DFT results

crystal, symmetry, case, method, remark, result, expt.
Sc2CrPt9, P4/mmm, -, r2SCAN, -, net magnetization 0.2 μB/atom, -
Co2Pt, Cmcm, spins up-up-down-down, WC, -, net magnetization 0.0 μB/atom, -
Zr2V2B3, C2/m, +2% biaxial strain in the (010) plane, MACE-MPA-0 (machine-learned potential), -, mean atomic volume 14 A^3/atom, -
PbCd2SSe2, Imm2, -, BEEF-vdW, -, mean atomic volume 33 A^3/atom, -
CsNa2OCl, P4/mbm, -, PBEsol, doubtful, directionally averaged hole effective mass (harmonic mean) 0.981 m0, -
VS2H, R3m, on the lattice of NbS2H, r2SCAN, -, calculated band gap 0.5 eV, -
Mg3Cd2HgSe6, P3m1, at 8 GPa, TASK, -, calculated band gap 2.2 eV, -
SnS, I4/mmm, -, PBEsol, -, heat of formation -0.4 eV per atom, SnS (Pnma): formation enthalpy = -100 kJ/mol (298 K)
CrMn2Co, Fm-3m, +2.4% biaxial strain in the (110) plane, MEAM (force field), -, E(ε) − E(0) 10.98 meV/atom; direction-averaged in-plane stress σip (positive for tension) 5.889 GPa, -
ScTaPt4Ga2, P-6m2, at 9 GPa, r2SCAN, -, lattice parameter along the a axis 4.192 Å; length of lattice vector c 8.385 Å; volumetric mass density 14.91 g/cm^3; average nearest-neighbor distance ⟨dNN⟩ 2.584 Å; distance from platinum to the closest atom in its first coordination shell 2.495 Å; longest Pt bond length in the first coordination shell 2.881 Å, -
FePt3Co12, P4/mmm, -, EAM (force field), -, Hill shear modulus 52.99 GPa; Young's modulus (Voigt–Reuss–Hill average) 145.0 GPa; elastic constant C11 222.3 GPa; elastic constant C12 163.4 GPa; elastic constant C13 169.5 GPa; elastic constant C33 204.8 GPa, -
ordered Mg0.25Cd0.5Zn0.25Te, R3m, -, PBEsol, -, lattice parameter along the a axis 4.503 Å; length of lattice vector c 88.62 Å; volumetric mass density 5.281 g/cm^3; average nearest-neighbor distance ⟨dNN⟩ 2.737 Å, -